DFT results

According to LAK on r2SCAN geometries, an O atom (neighbours Ga at 1.90 Å (which has 4 O), Ga at 1.91 Å (4 O), In at 2.25 Å (4 O), Zn at 2.48 Å (5 O); 3.08 Å from the defect) at an O vacancy (charge +1; the missing O was bonded to 1 In and 1 Ga; nearest metals Ga at 1.9 Å, In at 1.9 Å, Ga at 2.7 Å, Zn at 3.0 Å and Ga at 3.6 Å) in a-In–Ga–Zn–O with cation ratio In:Ga:Zn = 1:4:1 (remark: a learned potential made the glass; this form is never the stable one in HSE06) has a s-projected atomic spin population (PAW sphere) of 0.007 electrons and a p-projected spin density integrated over the atomic PAW sphere of 0.068 electrons.
According to HSE06 on r2SCAN geometries, a Ga atom (neighbours O at 1.79, 1.82 and 1.86 Å; nearest metal Ga at 2.72 Å; 1.69 Å from the defect) at an O vacancy holding one H (charge 0; as H on metal; the missing O was bonded to 3 Ga; nearest metals Ga at 1.7 Å, Ga at 2.0 Å, Ga at 2.1 Å, Ga at 3.4 Å and Ga at 3.6 Å) in a-In–Ga–Zn–O with cation ratio In:Ga:Zn = 1:3:2 (remark: a learned potential made the glass; this form is never the stable one in HSE06) has a s-projected atomic spin population (PAW sphere) of 0.043 electrons, a p-projected spin density integrated over the atomic PAW sphere of 0.069 electrons and an on-site d spin population (PAW sphere) of 0.016 electrons.
At the LAK on r2SCAN geometries level, a Ga atom (neighbours O at 1.85, 1.85 and 1.85 Å; nearest metal Zn at 3.01 Å; 2.0 Å from the defect) with the most spin in its sphere at an O vacancy (charge +1; the missing O was bonded to 3 Ga; nearest metals Ga at 1.8 Å, Ga at 2.0 Å, Ga at 2.1 Å, Zn at 3.3 Å and Zn at 3.6 Å) in amorphous Ga-Zn oxide (Ga:Zn = 1:1) (remark: a learned potential made the glass; this form is never the stable one in HSE06) shows a s-projected atomic spin population (PAW sphere) of 0.110 electrons, a p-projected spin density integrated over the atomic PAW sphere of 0.111 electrons and an on-site d spin population (PAW sphere) of 0.004 electrons.
At the LAK on r2SCAN geometries level, an O atom (neighbours Zn at 1.85 Å (which has 4 O), Zn at 1.93 Å (4 O), In at 2.12 Å (6 O); 2.59 Å from the defect) at interstitial H (charge 0; as H on metal; nearest metals Zn at 1.7 Å, In at 1.9 Å, In at 3.4 Å, In at 3.5 Å and Zn at 3.6 Å) in amorphous In-Ga-Zn oxide (In:Ga:Zn = 3:1:1) (remark: a learned potential made the glass; the structure isn't a minimum in HSE06; this form is never the stable one in HSE06) shows a s-projected atomic spin population (PAW sphere) of 0.004 electrons and a p-projected spin density integrated over the atomic PAW sphere of 0.118 electrons.
At the HSE06 on r2SCAN geometries level, an O atom (neighbours Zn at 1.91 Å (which has 4 O), Zn at 2.07 Å (5 O), In at 2.14 Å (4 O), In at 2.23 Å (5 O); 2.37 Å from the defect) at an O vacancy (charge +1; the missing O was bonded to 2 In and 2 Zn; nearest metals In at 1.9 Å, In at 2.2 Å, Zn at 2.4 Å, Zn at 3.1 Å and Zn at 3.6 Å) in low-density amorphous structure of InGaZnO4 at 5.53 grams per cubic centimetre (remark: a learned potential made the glass; this form is never the stable one in HSE06) shows a s-projected atomic spin population (PAW sphere) of 0.007 electrons and a p-projected spin density integrated over the atomic PAW sphere of 0.038 electrons.
At the DFT-r2SCAN level, an O atom (neighbours Ga at 1.92 Å (which has 4 O), In at 2.14 Å (4 O), In at 2.17 Å (6 O); 1.97 Å from the defect) at an O vacancy holding one H (charge 0; as H on metal; the missing O was bonded to 1 In and 2 Ga; nearest metals In at 1.7 Å, Ga at 1.8 Å, In at 2.7 Å, Ga at 2.8 Å and Ga at 3.3 Å) in a-In–Ga–Zn–O with cation ratio In:Ga:Zn = 1:2:1 (remark: a learned potential made the glass; it may ionize in a larger cell; this form is never the stable one in HSE06) shows a s-projected atomic spin population (PAW sphere) of 0.007 electrons and a p-projected spin density integrated over the atomic PAW sphere of 0.080 electrons.
At the HSE06 on r2SCAN geometries level, a Zn atom (neighbours O at 1.97, 1.98, 1.98 and 2.00 Å; nearest metal Zn at 2.79 Å; 3.03 Å from the defect) at interstitial H (charge 0; as H on metal; nearest metals Zn at 1.7 Å, Zn at 1.7 Å, Ga at 2.9 Å, Zn at 3.0 Å and Zn at 3.1 Å) in amorphous Ga-Zn-O with Ga:Zn = 1:5 (remark: a learned potential made the glass; the structure isn't a minimum in HSE06; this form is never the stable one in HSE06) shows a s-projected atomic spin population (PAW sphere) of -0.002 electrons, a p-projected spin density integrated over the atomic PAW sphere of -0.001 electrons and an on-site d spin population (PAW sphere) of 0.004 electrons.
According to LAK on r2SCAN geometries, an O atom (neighbours Ga at 1.87 Å (which has 3 O), Ga at 1.89 Å (5 O), Ga at 1.89 Å (5 O); 2.86 Å from the defect) at an O vacancy holding one H (charge 0; as H on metal; the missing O was bonded to 2 Ga and 1 Zn; nearest metals Ga at 1.6 Å, Ga at 1.8 Å, Zn at 2.2 Å, Ga at 2.9 Å and Ga at 3.1 Å) in amorphous Ga-Zn-O with Ga:Zn = 5:1 (remark: a learned potential made the glass; it may ionize in a larger cell; this form is never the stable one in HSE06) has a s-projected atomic spin population (PAW sphere) of 0.007 electrons and a p-projected spin density integrated over the atomic PAW sphere of 0.066 electrons.
According to HSE06 on r2SCAN geometries, an O atom (neighbours Zn at 1.87 Å (which has 3 O), Zn at 1.93 Å (3 O), Zn at 2.00 Å (4 O); 3.11 Å from the defect) at an O vacancy (charge +1; the missing O was bonded to 4 Zn; nearest metals Zn at 1.9 Å, Zn at 1.9 Å, Zn at 2.0 Å, Zn at 2.1 Å and Zn at 3.5 Å) in amorphous In-Zn-O with In:Zn = 1:5 (remark: a learned potential made the glass; it may ionize in a larger cell; this form is never the stable one in HSE06) has a s-projected atomic spin population (PAW sphere) of 0.007 electrons and a p-projected spin density integrated over the atomic PAW sphere of 0.053 electrons.
According to HSE06 on r2SCAN geometries, an O atom (neighbours Ga at 1.87 Å (which has 4 O), In at 2.10 Å (3 O), In at 2.22 Å (6 O), In at 2.56 Å (6 O); 4.02 Å from the defect) at an O vacancy holding one H (charge 0; as H on metal; the missing O was bonded to 2 In and 2 Ga; nearest metals Ga at 1.9 Å, Ga at 2.1 Å, In at 2.2 Å, In at 2.6 Å and Ga at 3.4 Å) in amorphous In-Ga-O with In:Ga = 2:1 (remark: a learned potential made the glass; it may ionize in a larger cell; this form is never the stable one in HSE06) has a s-projected atomic spin population (PAW sphere) of 0.005 electrons and a p-projected spin density integrated over the atomic PAW sphere of 0.045 electrons.
According to HSE06 on r2SCAN geometries, an H atom (neighbours Zn at 1.65 Å (which has 3 O), In at 1.88 Å (5 O); nearest O at 2.44 and 2.66 Å) at an O vacancy holding one H (charge 0; as H on metal; the missing O was bonded to 1 In and 3 Zn; nearest metals Zn at 1.9 Å, Zn at 2.0 Å, In at 2.2 Å, Zn at 2.2 Å and Zn at 3.1 Å) in a-In–Ga–Zn–O with cation ratio In:Ga:Zn = 5:1:6 (remark: a learned potential made the glass; it may ionize in a larger cell; this form is never the stable one in HSE06) has a s-projected atomic spin population (PAW sphere) of 0.006 electrons.
According to HSE06 on r2SCAN geometries, an O atom (neighbours In at 2.17 Å (which has 5 O), In at 2.20 Å (5 O), In at 2.31 Å (7 O), In at 2.33 Å (6 O); 3.06 Å from the defect) at an O vacancy (charge +1; the missing O was bonded to 3 In and 1 Ga; nearest metals In at 2.1 Å, In at 2.2 Å, In at 2.5 Å, Ga at 3.2 Å and Ga at 3.2 Å) in amorphous In-Ga-O with In:Ga = 1:1 (remark: a learned potential made the glass; this form is never the stable one in HSE06) has a s-projected atomic spin population (PAW sphere) of 0.006 electrons and a p-projected spin density integrated over the atomic PAW sphere of 0.031 electrons.
According to LAK on r2SCAN geometries, an O atom (neighbours Zn at 1.86 Å (which has 3 O), Zn at 2.06 Å (5 O), Zn at 2.08 Å (4 O), Zn at 2.18 Å (4 O); 3.28 Å from the defect) at an O vacancy (charge +1; the missing O was bonded to 2 In and 2 Zn; nearest metals Zn at 2.0 Å, In at 2.1 Å, In at 2.3 Å, Zn at 2.5 Å and In at 3.2 Å) in a-In–Ga–Zn–O with cation ratio In:Ga:Zn = 1:1:2 (remark: a learned potential made the glass; this form is never the stable one in HSE06) has a s-projected atomic spin population (PAW sphere) of 0.003 electrons and a p-projected spin density integrated over the atomic PAW sphere of 0.039 electrons.
At the HSE06 on r2SCAN geometries level, a Zn atom (neighbours O at 1.92, 1.96, 1.99 and 2.04 Å; nearest metal Zn at 2.62 Å; 2.15 Å from the defect) at an O vacancy (charge +1; the missing O was bonded to 1 In and 3 Zn; nearest metals In at 1.9 Å, Zn at 2.2 Å, Zn at 2.5 Å, Zn at 2.5 Å and In at 3.3 Å) in amorphous In-Zn oxide (In:Zn = 1:3) (remark: a learned potential made the glass; it may ionize in a larger cell; this form is never the stable one in HSE06) shows a s-projected atomic spin population (PAW sphere) of 0.004 electrons, a p-projected spin density integrated over the atomic PAW sphere of 0.004 electrons and an on-site d spin population (PAW sphere) of 0.009 electrons.
At the LAK on r2SCAN geometries level, a Ga atom (neighbours O at 1.81, 1.84 and 1.91 Å; nearest metal Ga at 3.04 Å; 1.77 Å from the defect) with the most spin in its sphere at an O vacancy (charge +1; the missing O was bonded to 1 In and 2 Ga; nearest metals Ga at 1.8 Å, Ga at 2.0 Å, In at 2.3 Å, Ga at 3.4 Å and Zn at 3.6 Å) in a-In–Ga–Zn–O with cation ratio In:Ga:Zn = 2:3:1 (remark: a learned potential made the glass; this form is never the stable one in HSE06) shows a s-projected atomic spin population (PAW sphere) of 0.101 electrons, a p-projected spin density integrated over the atomic PAW sphere of 0.097 electrons and an on-site d spin population (PAW sphere) of 0.005 electrons.
According to DFT-r2SCAN, a Ga atom (neighbours O at 1.79, 1.80 and 1.82 Å; nearest metal In at 2.96 Å; 1.85 Å from the defect) at an O vacancy (charge +1; the missing O was bonded to 2 In and 1 Ga; nearest metals Ga at 1.8 Å, In at 2.1 Å, In at 2.4 Å, In at 2.8 Å and Ga at 3.4 Å) in a-In–Ga–Zn–O with cation ratio In:Ga:Zn = 2:1:1 (remark: a learned potential made the glass; this form is never the stable one in HSE06) has a s-projected atomic spin population (PAW sphere) of 0.015 electrons, a p-projected spin density integrated over the atomic PAW sphere of 0.045 electrons and an on-site d spin population (PAW sphere) of 0.017 electrons.